* Ta3WNi2 [Fmm2]: a learned potential, on a structure that the potential relaxed and DFT didn't volume after relaxation with a machine-learning interatomic potential instead of DFT 15.05 A^3/atom, formation energy from a machine-learning potential on its own relaxed structure without DFT relaxation -0.139 eV/atom, MLIP energy above competing phases (MLIP-relaxed structure, no DFT relaxation) 73 meV/atom
* Zr3CS4 [R-3m]: DFT-r2SCAN bulk elastic modulus 38 GPa